DFT (r2SCAN) gives Al4InS7 [Pmn2_1, #31] an elastic constant C44 of 13.5 GPa, an elastic constant C55 of 19.3 GPa and an elastic constant C66 of 13.2 GPa.
r2SCAN+rVV10 gives C6H5HgN5S2 [C2/c, #15] a ΔHf of 0.06 eV per atom.